According to r2SCAN, against HSE06's band edges, Co at the Ni position in Mg2Ni3O8 (No. 12) has a defect donor level below the conduction band edge of 1.46 eV, a trap depth of the deepest defect level, relative to the nearest band edge of 1.15 eV, an acceptor energy level E_A measured from the top of the valence band of 1.93 eV, a classical carrier capture barrier ΔE_b of 2.61 eV and an acceptor-related photoluminescence band maximum ħω_max of 1.30 eV.

At the r²SCAN level, Ga4As2O9 (No. 55) shows a modulus of rigidity of 59 GPa and a Young modulus of 150 GPa.

At the r²SCAN level, Th3Pd2Si4 (No. 12) shows a total magnetic moment per atom of 0.00 μB/atom.

According to r2SCAN+rVV10, the (213) surface of PbSe2 (I4/mcm) has a surface formation energy of 0.47 J/m^2.